DFT results

With r2SCAN+rVV10, we obtain for Ba2ZnF6 (I4/mmm) a net magnetization of 0.00 μB per atom.